At the r²SCAN+D3(BJ) level, monoclinic indium bismuth sulfide InBiS (space group C2/m) shows a cell volume per atom of 30.1 Å3/atom.
At the WC level, orthorhombic Mg3TeSe2 (space group Immm) (biaxial ε_∥ = -2%, (010) plane) shows a cell volume per atom of 21.9 Å3/atom.
At the SevenNet-0 (machine-learned potential) level, trigonal lithium titanium nitride Li2TiN2 (space group P-3m1) shows a cell volume per atom of 9.0 Å3/atom.
According to PBEsol, rhombohedral titanium cobalt nickel silicide Ti2CoNiSi2 (space group R3m) (biaxial ε_∥ = +3%, (0001) plane) has a cell volume per atom of 14.6 Å3/atom.